First-principles data

Crystal & Case & Functional & Average distance from each atom to its closest neighbor [Å] & Height difference between the highest and lowest nuclei in the film [Å] & Minimum nearest-neighbour distance [Å] \\
\hline
(110) Heusler MnAu$_2$Al surface & 4.5 Å film & PBE & 2.739 & 2.413 & 2.717 \\